Computed values

| Compound | Space group | System | Functional | Adsorption energy of atomic hydrogen on a surface anion [eV] |
|---|---|---|---|---|
| MgVO₃ | Pnma | (120)-oriented surface | r²SCAN+U | -0.87 |
| MgTi₃O₆ | R3̄ | (21̄1̄6)-oriented surface | r²SCAN+U | 0.20 |
| trirutile Cr₂WO₆ | - | (110)-oriented surface | r²SCAN+U | -0.68 |
| BiTa₃O₉ | P2₁/m | (102̄)-oriented surface | DFT-r2SCAN | -0.26 |
| Li₄Ti₅V₃O₁₆ | Cm | (010)-oriented surface | r²SCAN+U | -0.10 |
| Co2Te3O8 | C2/c | (111) surface | r²SCAN+U | 0.71 |
| ZnMnTi₂O₆ | R3 | (0001)-oriented surface | r²SCAN+U | 0.81 |
| Sc2Ti2O7 | C2/m | (111) surface | r²SCAN+U | 0.25 |
| Sc7V9O24 | P1 | (11-3) surface, on: anion, u: V 4 | r²SCAN+U with 4 eV on V | -0.77 |
| Fe₂O(BO₃) | P2₁/c | (102̄)-oriented surface, on: anion, u: Fe 4 | r²SCAN+U with 4 eV on Fe | -1.69 |
| LiTaO3 | Pnma | (011) surface | DFT-r2SCAN | 0.79 |
| Cr₅O₁₂ | Pbcn | (100)-oriented surface, on: anion | r²SCAN+U | -1.01 |